We ran GGA-PBEsol on Co6 Ir1 Rh3 Ru4 (Pm, monoclinic) and found that its net magnetic moment μ is 0.8 μ_B/atom.
We ran TASK on CrGa (I-4m2) and found that its net magnetic moment μ is 0.0 μ_B/atom.
We ran r²SCAN on Co1 Fe3 Nb1 Zr1 (R3m, rhombohedral) (remark: doubtful) and found that its net magnetic moment μ is 0.0 μ_B/atom.
We ran r²SCAN on LaCrCl2F4 (I4/mmm) (spins alternating (001) planes) and found that its net magnetic moment μ is 0.0 μ_B/atom.
We ran LDA on Al2 Mn1 (P4/mmm, tetragonal) (on the lattice of MnGa2) and found that its net magnetic moment μ is 0.2 μ_B/atom.
When fluorite-type americium(IV) oxide (+2.25% biaxial strain in the (001) plane, other dimensions held) is calculated with PBEsol+SOC, the net magnetic moment μ is 1.6 μ_B/atom.
When Al2 Co2 Ni1 Ru1 (P3m1, trigonal) (at 5 GPa) is calculated with r²SCAN, the net magnetic moment μ is 0.4 μ_B/atom.
When HfMn3Ga8 (P3m1) (at 6 GPa) is calculated with WC, the net magnetic moment μ is 0.8 μ_B/atom.
When Co1 F6 Sr1 (R$\bar{3}$m, rhombohedral) is calculated with r2SCAN+rVV10, the net magnetic moment μ is 0.6 μ_B/atom.
When Ge2 Mn1 Pd1 Y1 (I$\bar{4}$m2, tetragonal) is calculated with GGA-PBEsol, the net magnetic moment μ is 0.7 μ_B/atom.
When Co3 Cr1 Sb4 (P$\bar{3}$m1, trigonal) (spins parallel) is calculated with GGA-PBEsol, the net magnetic moment μ is 0.4 μ_B/atom.
We ran GGA-PBEsol on rhombohedral perovskite lanthanum chromium oxide (-1.5% biaxial strain in the (10-10) plane) and found that its net magnetic moment μ is 0.0 μ_B/atom.
We ran B3PW91 on Ca1 Fe1 O6 Te1 (P312, trigonal) (spins 120° spiral) and found that its net magnetic moment μ is 0.0 μ_B/atom.
When PtCuO4 (I41md) is calculated with SCAN+rVV10, the net magnetic moment μ is 0.1 μ_B/atom.
When chromium titanium aluminium carbide (TiCr$_2$AlC$_2$) (P6$_3$/mmc, hexagonal) (-2% uniaxial strain along [0001]) is calculated with HSE, the net magnetic moment μ is 0.7 μ_B/atom.
When Co2 Pt1 V1 (P4/mmm, tetragonal) is calculated with AM05, the net magnetic moment μ is 0.1 μ_B/atom.
We ran HSE on Co1 Mn1 O6 Y2 (R$\bar{3}$, rhombohedral) and found that its net magnetic moment μ is 0.4 μ_B/atom.
We ran optPBE-vdW on pyrochlore Y$_2$Mo$_2$O$_7$ and found that its net magnetic moment μ is 0.4 μ_B/atom.
We ran GGA-PBEsol on O3 Ti1 V1 (R3c, rhombohedral) (remark: not the ground state) and found that its net magnetic moment μ is 0.3 μ_B/atom.
When Cl5 Mo1 O1 Rb2 (I4mm, tetragonal) (+2% biaxial strain in the (110) plane, other dimensions held) is calculated with GGA-PBEsol, the net magnetic moment μ is 0.1 μ_B/atom.
We ran r²SCAN on Al5 Cr2 V2 (Immm, orthorhombic) (-1% biaxial strain in the (001) plane) and found that its net magnetic moment μ is 0.2 μ_B/atom.
We ran TASK on CsRbMgCrH6 (P3m1) (spins ferromagnetic) and found that its net magnetic moment μ is 0.2 μ_B/atom.
When Al3 Ge1 Mn1 Si1 Y3 (P$\bar{6}$, hexagonal) (spins alternating (10-11) planes) is calculated with HISS, the net magnetic moment μ is 0.0 μ_B/atom.
We ran HSE on Ca3 Fe1 Mn2 O9 (P3m1, trigonal) (on the lattice of Sr3Mn2FeO9) and found that its net magnetic moment μ is 0.3 μ_B/atom.